DFT results

| compound | space group | functional | shear modulus (VRH average) [GPa] | Hill Young's modulus E_H [GPa] | c11 [GPa] | c12 [GPa] | c13 [GPa] | c33 [GPa] |
|---|---|---|---|---|---|---|---|---|
| Bi2Pb3Te6 | R-3m | GFN1-xTB (tight binding) | 22.43 | 61.32 | 112.2 | 50.49 | 68.75 | 91.09 |
| Al2PtIrMg4 | P-6m2 | PET-OMat-S (machine-learned potential) | 47.33 | 121.0 | 174.8 | 85.77 | 50.36 | 123.0 |